First-principles data

| formula | symmetry | theory | energy separation ΔE to the next valence band [eV] |
|---|---|---|---|
| scandium(III) selenide (Sc$_{2}$Se$_{3}$) | C2/m, #12 | r2SCAN | 0.00 |